DFT results

[ωB97M-V without VV10//ωB97X-D3(BJ)] gaseous GeCl2(OEt), name: dichloro(ethoxo)germanium (remark: not checked against measurements): mean static electronic polarizability ⟨α⟩ = 13.5 Å^3
[RPBE on r2SCAN+rVV10 geometries] one Ni atom on free-standing monolayer 1H-MoTe2 with two Te vacancies, one in each face and as close as they can be (remark: not checked against measurements): activation energy for penetration of the sheet from the site where it lands = 0.78 eV
[rev-vdW-DF2] reaction Ru(Me-amd)(CO)* → Ru(Me-amd)* + CO* on Ru(10-15), Me-amd: N,N'-dimethylacetamidinate: Ru-C bond length in the transition state (breaking bond) = 2.36 Å, magnitude of the imaginary frequency at the transition state in the rigid-slab approximation = 98 cm-1, net charge on the adsorbate at the saddle point (Bader partitioning) = -0.42 e, change in forward activation energy on including zero-point energy = -0.02 eV
[PBE0-D3(BJ)/SMD//B3LYP-D4 with no outer waters and a literature proton hydration energy] dissociation of [CrCl2(H2O)4]⁺ into [CrCl2(OH)(H2O)3] and H⁺ in aqueous solution (remark: the same calculation in ωB97M-V/SMD missed its lab check; the method's mean absolute error on like measurements is 4.1 log units): −log₁₀ Ka (T = 25 °C) = 3.9
[HSE06 on r2SCAN geometries] InGaZnO4 (amorphous, quench rate = 270 K/ps), O atom (bonded to 2 Ga and 1 Zn; 2.52 Å from the defect) at interstitial H (charge -1; as H on metal; nearest metals Ga at 1.8 Å, Zn at 1.8 Å, Zn at 2.0 Å, Ga at 2.7 Å and In at 3.5 Å) (remark: such values missed their lab check; a learned potential made the glass; usually not the lowest form at this charge): ¹⁷O quadrupole coupling C_Q (eQV_zz/h) = 4.35 MHz
[rev-vdW-DF2] bond-breaking step that turns adsorbed AlH(CH3)2Cl into adsorbed AlH(CH3)2 plus chlorine adatom on Al/Ni-terminated NiAl(110) (remark: this method puts whole depositions too far uphill): ΔrE for separately adsorbed species = -0.42 eV
[RPBE//rev-vdW-DF2] surface reaction COH_ads → OH_ads + C_ads at the Si-terminated (110) surface of Mo3Si: activation barrier relative to the adsorbed reactant = 0.97 eV
[r2SCAN ΔSCF on r2SCAN+rVV10 geometries] β-Ga2O3 (010) surface without adsorbates, surface Ga atom (bonded to 6 O; 1.5 Å below the surface's top heavy atom; one of 4 alike) (remark: its lab check passed, but had no case like this; the surface is metastable, as it has a lower form; its calibration, in a metal, may not carry over): Ga 2p3/2 XPS binding energy on the vacuum scale with single-line experimental calibration = 1123.10 eV
[RPBE ΔSCF on r2SCAN+rVV10 geometries] (2×2) phase of fcc-site O on Ir(111) at 1/4 ML coverage, Si atom (bonded to H and 3 C) of intact adsorbed SiHMe3, 0.98 nm⁻² coverage (remark: not checked against measurements; at best metastable, as a reacted form is lower): core-level Si 2p3/2 binding-energy shift (relative to Si bonded to H and 3 C in gaseous SiHMe3, after adding the adsorbate-free surface's work function) = -0.38 eV
[HSE06 ΔSCF on r2SCAN geometries] 2H-WS2 (space group P63/mmc), vacancy of S, 2H polytype, at the measured lattice, charge 0, atom: S with 3 W at 2.37 Å, 3.2 Å from the defect (remark: such values missed their lab check, which had only other elements): ΔBE(S 2p) vs. defect-free bulk = -0.08 eV
[LDA] GaN (wurtzite), Sc content 16.7% of cation sites, (0001) thin film, -1% epitaxial strain, one Ga40Sc8N48 SQS supercell, lowest unconstrained path found for ferroelectric switching of 48 f.u. (remark: not checked against measurements): switching barrier Eb = 109.5 meV per formula unit
[r2SCAN] HfZrO4 (space group Pc), C(O)–V(O), polar orthorhombic phase, Hf and Zr in alternate (001) planes, charge 0, on the O site with 2 Zr at 2.03 to 2.16 Å and 1 Hf at 2.13 Å and the O site with 2 Zr at 2.04 to 2.16 Å and 1 Hf at 2.13 Å, atom: C with 2 Zr at 2.11 to 2.18 Å, 2 Hf at 2.20 to 2.32 Å and 2 O at 2.63 to 2.67 Å, part of the defect: net Bader charge on C in the ground state = -1.93 e
[HSE06] diamond cubic Si (space group Fd-3m), N on Si's site next to a vacancy of Si, in its lowest form at each charge (remark: the spin is unsure; it may have changed its form): E_f(ε) − E_f(0) for charge state q = -1 with EF at the VBM, biaxial strain ε = -2% in the (001) plane, most favorable orientation = -1007 meV, E_form(ε = -1%) − E_form(ε = 0), uniaxial σ ∥ [110], q = -1, EF = EV, lowest-energy orientation = -422 meV
[RPBE-D3//r2SCAN+rVV10] atomic H adsorbed on hydroxylated hexagonal La2O3(0001), with 10.0 OH per nm², adsorbate density 0.83 nm^-2 (remark: not checked against measurements; a self-trapped state could be lower; distant slab atoms move, so it may depend on the cell's size; one of several forms of this termination; the surface is metastable, as it has a lower form): energy of adsorption, negative when adsorption is favorable = -0.93 eV, adsorption energy E_ads, with ½ E(H2) as the adsorbate reference = 1.36 eV
[transition-state theory on HSE06-D3(BJ)//r2SCAN+rVV10] α-cristobalite SiO2(101) slab terminated by single silanols at a coverage of 4.9 nm⁻², reaction O-H* + MoOCl4 → O-MoOCl3* + HCl, 1.63 nm² surface unit cell, gas-phase pressure of 10 Pa (remark: not checked against measurements): Ea,des of the gaseous product at 250 °C (Arrhenius) = 0.39 eV, log10 of the desorption rate constant of the gaseous product in s⁻¹ at 250 °C = 12.2
[CCSD(T)//ωB97X-D3(BJ)] the gas-phase dissociative ionization e⁻ + BMe(NMe2) → B(NMe2)⁺ + CH3 + 2 e⁻ (remark: not checked against measurements): 0 K thermochemical threshold energy = 11.23 eV
[r2SCAN with semicore states] amorphous mixed oxide of indium, gallium and zinc in the atomic proportions 1:2:1, Ga atom (bonded to 5 O at 1.88 to 2.12 Å), no defects, quench #1 (remark: such values missed their lab check; a learned potential made the glass): ⁷¹Ga quadrupolar coupling constant C_Q = 13.7 MHz
[r2SCAN molecular dynamics] initially bare Cu(111), then modified (added Cl: 4.6 per nm²), recoil ejection of Cl from the surface, kick along the outward normal to the Cl atom, which has 3 Cl-Cu bonds to the surface and is outermost, 0.66 nm² cell at 0 K (remark: this method missed its lab check on differences between elements' cohesive energies; from the kinematics of one elastic head-on hit from behind, so not a sputtering threshold): lowest helium ion kinetic energy that can impart the threshold recoil = 9.87 eV, lowest neon ion kinetic energy that can impart the threshold recoil = 3.89 eV, lowest argon ion kinetic energy that can impart the threshold recoil = 3.61 eV, lowest krypton ion kinetic energy that can impart the threshold recoil = 4.31 eV, lowest xenon ion kinetic energy that can impart the threshold recoil = 5.37 eV, threshold incident electron energy Eth for knock-on ejection = 55.1 keV
[r2SCAN] Si2N2O (space group Cmc21), C(N)–V(O), charge +1, atom: N with 3 Si at 1.65 to 1.77 Å, 2.7 Å from the defect: net Bader charge on N in the ground state = -2.28 e, change in N Bader charge relative to the perfect crystal = 0.03 e
[HSE06] tetragonal ZrO2 (P42/nmc) whose O sites are 1.56% vacant, uncompensated, relaxed lattice, Zr32O63 simulation cell (remark: not checked against measurements): pseudocubic lattice parameter, shortest axis = 5.072 Å, intermediate pseudo-cubic cell parameter = 5.072 Å, pseudocubic long-axis length = 5.195 Å
[r2SCAN] amorphous mixed oxide of indium, gallium and zinc in the atomic proportions 3:1:2, Zn atom (bonded to 4 O; 2.48 Å from the defect) at interstitial H (charge -1; as a hydroxyl; nearest metals Zn at 2.5 Å, Ga at 2.6 Å, Zn at 2.6 Å, Zn at 2.6 Å and In at 2.7 Å) (remark: such values missed their lab check; a learned potential made the glass; it may ionize in a larger cell; metals trap two of the electrons, and in HSE06 such forms are almost never as stable as charge +1; includes a lasting rearrangement of the glass): C_Q (e²qQ/h) of ⁶⁷Zn = -25.4 MHz, quadrupolar asymmetry = 0.75
[RPBE//rev-vdW-DF2] MoO2Br2 + Si → MoO2Br + SiBr reaction with all species adsorbed on Mo(110) (remark: this method puts whole depositions too far uphill): ΔrE for separately adsorbed species = 0.35 eV
[PBEsol] WSi2, [1-10] step on the (110) surface, C11b structure, unreconstructed, one layer high, from the vicinal (3 3 -2) surface with terraces 11.7 Å wide, second lowest-energy edge termination in PBEsol at midway chemical potentials, whose least coordinated atom is Si with 5 neighbours, stoichiometric, for the W atom with 7 neighbours within 3.13 Å: outward relaxation perpendicular to the vicinal surface relative to the bulk-terminated position = -0.13 Å, average change from bulk in the lengths of bonds to neighboring atoms = -2.3 %, εd − EF (occupied states only) = -2.35 eV
[transition-state theory on HSE06-D3(BJ)//r2SCAN+rVV10] amorphous HfO2 surface with an OH density of 6.7 nm⁻², reaction [C2F3O2]* + HfCp(NMe2)3 → NMe2* + [C2F3O2]Hf(C5H5)(NMe2)2* (HfCp(NMe2)3 = (cyclopentadienyl)tris(dimethylamido)hafnium) at a full inhibitor layer of CF3COOH (bound by CF3COOH + OH* → C2O2F3* + H2O; 4.2 per nm²), 1.19 nm² surface unit cell, gas-phase pressure of 10 Pa (remark: not checked against measurements; an unconfirmed saddle; one patch of a glass that a learned potential made; the product can fall back, so it assumes a further step that takes 1 s; with estimated vibrations): log10 of the net rate per site in s⁻¹ at 150 °C, for this reaction in the absence of competing ones = -18.1, log10 of the net rate per site in s⁻¹ at 250 °C, for this reaction in the absence of competing ones = -18.0, log10 of the net rate per site in s⁻¹ at 350 °C, for this reaction in the absence of competing ones = -18.0